crystal, space group, system, method, density of states within about 0.4 eV of the Fermi level [states/eV per atom]
La2Pd2Pb, P4/mbm, "Au substituting for Pd, 1 in 12", PBEsol, 0.602